DFT results

Lu substituting for Y (17-fold site) in YSi3 (I4/mmm) (1 in 8) was studied in HSE06, where its energy of substitution equals 0.3 eV. An As substitutional on Sb in BaMg2Sb2 (C2/c, monoclinic) (1/16 substitution) was studied in r2SCAN, where its computed max. energy gap near E_F equals 1.476 eV and its computed highest occupied to lowest unoccupied eigenvalue gap equals 1.476 eV. Within HSE06, the (101) surface of BaIr2B2 (I4/mmm) (11.1 Å film) (remark: doubtful: it includes the strain energy of another functional's geometry) is found to have an E_surf of 1.5 J/m². Within PBEsol+D3, MgCu2Se2 (R-3m) is found to have a computed direct band gap of 0.437 eV. The (110) surface of TiVMoCo (F-43m) (4.2 Å film) was studied in PBEsol, where its electronic density of states near the Fermi level (within about 0.2 eV) equals 1.022 states/eV per atom. Within r2SCAN, the Y6C2NTe3 (0 1 0) surface (C2/m, monoclinic) (5.6 Å thick) is found to have a workfunction of 3.2 eV. A neutral vacant Se site in Nb4GaTe6Se2 (Imm2, orthorhombic) (vs. pure elements, 26 atoms/cell) was studied in HSE06 (remark: doubtful: it includes the strain energy of another functional's geometry), where its E_form equals 3.7 eV. An Os substitutional on Fe in HfCrFeAl (F-43m, cubic) (1/8 substitution) was studied in r2SCAN (remark: doubtful), where its a-axis lattice constant equals 6.191 Å, its average of the 8 shortest interatomic distances from the doping site equals 2.711 Å and its atomic volume change ΔΩ/Ω_0 equals 0.852 %. Within PBEsol+DMFT, a neutral vacant Sn site (site 1 of 3) in TiFe6Sn6 (P6/mmm, hexagonal) (simulation box of 39 atoms) (remark: not the ground state) is found to have a largest lasting magnetic moment of any d shell in the paramagnetic regime of 1.840 μ_B and a highest instantaneous on-site magnetic moment of the d electrons of 2.345 μ_B. Within PBEsol, Cu3Al (P3m1, trigonal) is found to have an electronic density of states near the Fermi level (within about 0.2 eV) of 0.320 states/eV per atom. Within WC, HfRuPdGa (I-4m2, tetragonal) (remark: doubtful: it includes the strain energy of another functional's geometry) is found to have a formation energy of -0.7 eV atom⁻¹. Within r2SCAN, Cr substituting for Al in MoSi2-type Au2Al (I4/mmm) (1 in 9) is found to have an electronic density of states near the Fermi level (within about 0.4 eV) of 0.265 states/eV per atom, a spin polarization P close to the Fermi level of 14.13 %, a net magnetic moment of the simulation cell (spin only) of 3.502 μ_B and a largest atomic spin magnetic moment of 3.655 μ_B.